## monoclinic ZrO2 (P21/c), Ga on Zr's site next to Ta on Zr's site, charge 0
r²SCAN results
remark: such values missed their lab check, which had only other elements
Zr 3d initial-state CLS (binding-energy scale, perfect-crystal reference) of one atom at a distance of 3.1 Å from the defect centre: 0.21 eV
Zr 3d initial-state CLS (binding-energy scale, perfect-crystal reference) of one atom at a distance of 4.4 Å from the defect centre: -0.13 eV